First-principles data

- Ca3(BH4)3(BO3) (space group Cmc21): r2SCAN highest polar longitudinal optical phonon frequency 2496 cm⁻¹
- M-LiTa3O8: r2SCAN highest polar longitudinal optical phonon frequency 907 cm⁻¹
- ordered Ba0.25Sr0.75MnO3 (space group P-6m2, hexagonal): r²SCAN+U and HSE06 highest polar longitudinal optical phonon frequency 798 cm⁻¹
- wurtzite-stannite Cu2HgSiS4: r2SCAN highest polar longitudinal optical phonon frequency 531 cm⁻¹